AuSbTeSe (#160) by PET-OMAD-S (machine-learned potential) -> G$_{Hill}$ 22.45 GPa, Young's modulus E in the Hill approximation 61.38 GPa, elastic tensor component C$_{11}$ 112.0 GPa, elastic tensor component C$_{12}$ 61.92 GPa, elastic tensor component C$_{13}$ 65.70 GPa, elastic tensor component C$_{33}$ 86.76 GPa